Formula; Space group; Theory; Spectral width of the hyperbolic regime [eV]; Average interband dielectric loss factor ε″ over the 800–2500 nm band
CaPd4Si2; P4_2/mnm; DFT-r2SCAN; 0.00; 36